Computed values

formula  space group  case  theory  remark  result  experiment
orthorhombic Cu2GeS2Se  Imm2, no. 44  (0 1 0) face, 11.2 Å thick film  HSE06  -  ionization potential 5.2 eV  -
hexagonal ZrHfAsP  P-6m2, no. 187  neutral hafnium on the zirconium site, 32-atom supercell, elemental reference states  r2SCAN  -  defect formation energy 0.3 eV  -
rhombohedral Zn2Mg2S3Se  R3m, no. 160  copper substitutional on zinc (next to 4 S), substituted fraction x = 1/8  r2SCAN  -  cell parameter a 3.948 Å; c-axis length 38.68 Å; average nearest-neighbor distance at the 4-coordinate dopant site 2.335 Å; volumetric strain based on volume per atom -0.548 %  -
Rh2O3  Pbcn  (100) surface, 14.5 Å film  rev-vdW-DF2  -  ionization potential 4.9 eV  -
rhombohedral Ti8C4NO3  R-3m, no. 166  silicon substitutional on carbon (site 1 of 2), 6.25% Si substitution  r2SCAN+rVV10  -  average DOS within approximately ±0.4 eV of the Fermi level 0.377 states/eV per atom  -
tetragonal Ga2In3ZnRh8Ti2  I4/mmm, no. 139  -  PBEsol  -  average DOS within approximately ±0.4 eV of the Fermi level 0.455 states/eV per atom; E_mix (ref. TiRh4Zn2Ga and TiRh4In2Ga, both P4/mmm) -4.480 meV per atom  -
orthorhombic GaRu8V4Si3  Pmmm, no. 47  -  MACE-MPA-0 (machine-learned potential)  -  heat of formation -0.5 eV/atom  -
hexagonal NiZr5Sb3  P63/mcm, no. 193  scandium substitutional on zirconium (8-fold site), substituted fraction x = 1/20  OFR2  -  average DOS within approximately ±0.4 eV of the Fermi level 0.672 states/eV per atom  -
monoclinic Ta7HfC8  P2/m, no. 10  -  r2SCAN  -  average DOS within approximately ±0.4 eV of the Fermi level 0.287 states/eV per atom  -
wurtzite MgSe  P63mc  P substituting for Se, 1 in 24  r2SCAN  -  cell parameter a 4.235 Å; c-axis length 6.768 Å; average nearest-neighbor distance at the 4-coordinate dopant site 2.570 Å; volumetric strain based on volume per atom -0.072 %  -
PtCu3  P63/mmc  (0001) surface, 6.3 Å film  r2SCAN+SOC  -  calculated E_gap 0.0 eV  bulk PtCu3 (disordered fcc (A1), Fm-3m): band gap = 0 eV (metallic, no gap)
corundum-type titanium(III) oxide  -  copper substitutional on titanium, substituted fraction x = 1/16  r2SCAN  -  energy of substitution 3.7 eV  -
CuIn2Sb2  P21/c  (001) surface, 8.4 Å film  PBEsol  -  work function 4.2 eV  -
Mn2IrCo3Ga2  P-4m2  neutral Ga-on-Ir antisite, 32-atom cell  r2SCAN  -  average DOS within approximately ±0.4 eV of the Fermi level 0.567 states/eV per atom; spin polarisation near the Fermi level 13.89 %; total spin moment m_s of the cell 37.67 Bohr magnetons; maximum site-projected spin moment 3.277 Bohr magnetons  -
trigonal SnGeSi10  P3m1, no. 156  carbon substitutional on silicon (site 9 of 10), substituted fraction x = 1/40  BEEF-vdW  doubtful: it includes the strain energy of another functional's geometry  energy of substitution 2.2 eV  -
RbGeH3  P21/m  -  PET-OMat-S+D3(BJ) (machine-learned potential)  -  K_0 14 GPa  -